Computed values

Compound & Space group & Method & Result \\
\hline
HfGeN2 & #187 & DFT (PBE) & ΔEf -0.33 eV per atom \\
GaSc2N3 & #164 & DFT (PBEsol) & average volume per atom 10.6 Å3/atom \\